gaseous ZnMe(OiPr), name: isopropoxo(methyl)zinc by CCSD(T)//ωB97X-D3(BJ) (remark: not checked against measurements) -> vertical ionization energy 9.36 eV, adiabatic ionization energy 8.98 eV
gaseous SiEt(NMe2), name: (dimethylamido)(ethyl)silicon by r²SCAN-D4//ωB97X-D3(BJ) (remark: not checked against measurements) -> vertical ionization energy 7.57 eV, adiabatic ionization energy 7.19 eV
gaseous SnCl3(OSiMe3), name: trichloro(trimethylsiloxo)tin by PBE0-D3(BJ)//ωB97X-D3(BJ) (remark: not checked against measurements) -> vertical ionization energy 10.08 eV, adiabatic ionization energy 9.18 eV, vertical electron affinity 1.00 eV, adiabatic electron affinity 2.31 eV, anion vertical detachment energy 3.62 eV
gaseous POCl2, name: dichlorooxophosphorus by PBE0-D3(BJ)//ωB97X-D3(BJ) (remark: not checked against measurements) -> vertical ionization energy 10.17 eV, adiabatic ionization energy 8.98 eV, vertical electron affinity 2.52 eV, adiabatic electron affinity 3.50 eV, anion vertical detachment energy 4.22 eV
gaseous N2, name: nitrogen by ωB97M-V//ωB97X-D3(BJ) (remark: unsure, as CCSD(T) disagrees; may be wrong, to judge by measurements) -> vertical ionization energy 15.97 eV, adiabatic ionization energy 15.95 eV
gaseous SiF3(O2CH), name: trifluoro(formato)silane by ωB97M-V//ωB97X-D3(BJ) (remark: not checked against measurements) -> vertical ionization energy 11.97 eV, adiabatic ionization energy 11.27 eV, adiabatic electron affinity 0.45 eV, anion vertical detachment energy 2.58 eV
gaseous Si(SiMe3)Cl3, name: trichloro(trimethylsilyl)silane by PBE0-D3(BJ)//ωB97X-D3(BJ) -> vertical ionization energy 9.50 eV, adiabatic ionization energy 8.69 eV
gaseous IrCp(PMe3), name: (cyclopentadienyl)(trimethylphosphine)iridium by ωB97M-V//ωB97X-D3(BJ) (remark: not checked against measurements) -> vertical ionization energy 5.97 eV, adiabatic ionization energy 5.75 eV, vertical electron affinity 0.35 eV, adiabatic electron affinity 0.66 eV, anion vertical detachment energy 0.89 eV
gaseous InF3(NCMe), name: (acetonitrile)trifluoroindium by ωB97M-V//ωB97X-D3(BJ) (remark: not checked against measurements; probably too low, as the hole spreads too widely) -> vertical ionization energy 12.54 eV
gaseous GaCl3(NHMe2), name: trichloro(dimethylamine)gallium by PBE0-D3(BJ)//ωB97X-D3(BJ) (remark: not checked against measurements) -> vertical ionization energy 10.37 eV, adiabatic ionization energy (the cation is in loosely held pieces) 9.19 eV, adiabatic electron affinity 0.62 eV, anion vertical detachment energy 2.39 eV
gaseous ScH, name: scandium monohydride by B2GP-PLYP-D3(BJ)//ωB97X-D3(BJ) (remark: not checked against measurements; a ground state's spin is unsure; not a one-electron transition, so may not be a spectrum's first strong band) -> vertical ionization energy 6.25 eV
gaseous GaCl2(SMe), name: dichloro(methanethiolato)gallium by CCSD(T)//ωB97X-D3(BJ) (remark: not checked against measurements) -> vertical ionization energy 9.89 eV, adiabatic ionization energy 9.47 eV, vertical electron affinity 0.15 eV, adiabatic electron affinity 1.45 eV, anion vertical detachment energy 2.68 eV